| formula | symmetry | functional | remark | bulk elastic modulus [GPa] |
|---|---|---|---|---|
| Sc₂Te | P6₃/mmc | PBEsol | - | 60 |
| ordered In₀.₅Al₀.₅P₀.₂₅Sb₀.₇₅ | Pmm2 | MACE-MPA-0 (machine-learned potential) | - | 51 |
| SrFeOsO6 | P312 | PBEsol | doubtful | 108 |
| ordered BCl₀.₅Br₂.₅ | Pm | rVV10 | - | 10 |
| ordered ScGa₀.₅Al₀.₅ | Fm3̄m | MACE-MPA-0 (machine-learned potential) | - | 79 |
| Ga₂TaBiO₈ | Cmmm | SevenNet-l3i5 (machine-learned potential) | - | 168 |
| Cs₄ZnSb₂ | R3̄m | PBEsol | - | 11 |
| ordered Ba₀.₅Ca₀.₅Se | P4/mmm | r2SCAN | - | 44 |
| SrNiGaGe₂ | I4mm | MACE-MPA-0 (machine-learned potential) | - | 68 |
| BeMg₃S₂Te₂ | R3m | PET-OMat-S (machine-learned potential) | - | 46 |
| CoAl₅ | Pmmm | PET-OMat-S (machine-learned potential) | - | 102 |
| ordered Mo₀.₅W₂.₅Co | P4̄m2 | EAM (force field) | - | 270 |
| InGaAsBi | P4̄m2 | PET-OMat-S (machine-learned potential) | - | 40 |
| MgGd₃O | Pm3̄m | HSE06 | not the ground state | 65 |
| ordered HgS₀.₂Se₀.₈ | I4/mmm | SevenNet-l3i5 (machine-learned potential) | - | 55 |
| Ca₂Pb₃O₈ | C2/m | PBEsol | - | 97 |
| KSeBiS | Cm | HSE06 | doubtful: the cell is unstable against strain in DFT | 12 |
| Rb₂AgAlI₆ | Fm3̄m | SevenNet-l3i5 (machine-learned potential) | - | 19 |
| Ba₂ScZrO₆ | Fm3̄m | PBEsol | - | 141 |
| Mn₃PtN | P4̄m2 | PBEsol | - | 180 |
| Cd₂BN₂Cl | C2/c | PBEsol | - | 60 |
| PdNi₂AgSn₂ | Cmmm | HSE06 | - | 113 |
| LaTeF | P4/nmm | LDA | - | 83 |
| MgRhNiIn | F-43m | MACE-MPA-0 (machine-learned potential) | - | 118 |